First-principles data

Task: estimate the DFT-PBE result for HfNb2O6 (C222).
Answer: volumetric mass density 3.569 g/cc, mean nearest-neighbour (NN) spacing 1.914 Å, lattice parameter a 5.764 Å, lattice parameter b 10.66 Å, unit-cell edge length c 6.972 Å and average distance from the Nb site to its 4 nearest neighbors 1.908 Å

Task: estimate the DFT-PBEsol result for chalcopyrite CuBS2 (ε_biax = -1.2% in the (001) plane) (remark: without LO-TO splitting).
Answer: maximum zone-center phonon frequency (no LO-TO splitting) 663 cm⁻¹

Task: estimate the PBEsol+D3 result for 2H-SiC (P63mc) (+2.4% uniaxial strain along [1-100]).
Answer: strain energy 8.806 meV atom⁻¹ and longitudinal stress in uniaxial tension (+) or compression (−) 11.23 GPa

Task: estimate the DFT-PBEsol result for AlBN2 (P3m1) (ε_biax = -0.8% in the (0001) plane).
Answer: strain energy 1.903 meV atom⁻¹ and avg. in-plane stress (+ = tension) -4.600 GPa

Task: estimate the HSE06@PBE result for PAsO4 (Pnma) (-3% biaxial strain in the (100) plane, other dimensions held).
Answer: calculated electronic band gap 6.4 eV

Q: What does DFT-PBEsol give for MgZnO2 (R-3m) (ε_biax = -3% in the (0001) plane) (remark: without LO-TO splitting)?
A: The maximum zone-center phonon frequency (no LO-TO splitting) is 564 cm⁻¹.

Task: estimate the DFT-PBE result for Fe3CoNi8 (Pmmm).
Answer: D(E) averaged from about 0.4 eV below to about 0.4 eV above EF 0.815 states/eV per atom, spin polarisation near the Fermi level -55.21 % and maximum site-projected spin moment 2.817 μ_B

Task: estimate the MACE-MPA-0 (machine-learned potential) result for TaTiC (P-3m1).
Answer: lowest zone-center optical phonon frequency (negative if imaginary) 52.97 cm⁻¹